Simulation summary

According to DD-RSH-CAM, the C_O defect in alpha-BeO (remark: this charge state isn't settled) has a distance from the C atom to its nearest neighbour, Be (charge +1) of 1.92 Å, a displacement of the C atom from the lattice site (charge +1) of 0.02 Å, a distance from the C atom to its nearest neighbour, Be (charge 0) of 1.74 Å, a displacement of the C atom from the lattice site (charge 0) of 0.07 Å, a distance from the C atom to its nearest neighbour, Be (charge -1) of 1.69 Å and a displacement of the C atom from the lattice site (charge -1) of 0.10 Å.

At the rev-vdW-DF2 on r²SCAN+rVV10 geometries level, one Rh atom on free-standing monolayer 1T-PtSe2 with two Se vacancies, one in each face and as close as they can be (remark: the same calculation in r2SCAN+rVV10 missed its lab check) shows an energy relative to the free atom (at the transition state for passing through) of -3.77 eV and an energy relative to an adatom on the pristine sheet (at the transition state for passing through) of -0.43 eV.

At the r²SCAN+rVV10 level, planar-constrained hexagonal h-GaN with 16.7% of the cations replaced by Ca and 16.7% by Zr (stress-free, one quasi-random Ga32Ca8Zr8N48 cell) shows an effective coordination number of Ga of 3.7, a mean bond length of Ga of 1.989 Å, an effective coordination number of Ca of 4.8, a mean bond length of Ca of 2.294 Å, an effective coordination number of Zr of 4.5 and a mean bond length of Zr of 2.117 Å.

At the r²SCAN+rVV10 level, the etch step *AlCl2 + *Cl → AlCl3(g) (the Al is an adatom, and takes Cl from the terrace) on Al(111) with 5.4 Cl per nm² on its terrace (1.10 nm² cell) (remark: not checked against measurements) shows an activation barrier of 0.17 eV and an overall barrier (largest rise from any state to a later one, desorption included) of 0.99 eV.